Calculations on the initial uptake of (2,4-dimethylpentadienyl)(ethylcyclopentadienyl)ruthenium after the inhibitor butylphosphonic acid (100 Pa; a full layer wherever it stays) on bare TiN(100) surface versus an amorphous SiO2 surface with 4.1 OH per nm² (p_precursor = 10 Pa) with transition-state theory on rev-vdW-DF2//r²SCAN+rVV10 (no better than guessing on published processes) (remark: this method missed its lab check on sticking probabilities; first steps on ideal surfaces, not a film's selectivity; one patch of a glass that a learned potential made; the limits are for a further step that takes 1 s or no time; the slab has a lower form; this approach missed its lab check on selectivity; uptake on SiO2 is rough; uptake on TiN(100) may be too low) yield a lower limit of log10 of the uptake rate on TiN(100) over that on SiO2 (250 °C) of -72.9 and a upper limit of log10 of the uptake rate on TiN(100) over that on SiO2 (250 °C) of -71.9.